hexagonal ScV₂B₆ (#191); DFT-HSE06 (remark: doubtful: it includes the strain energy of another functional's geometry); ΔHf -0.8 eV per atom
IrNiSi (F-43m), Zn substituting for Si, 1 in 8; PET-OMat-S (machine-learned potential); energy of substitution 2.7 eV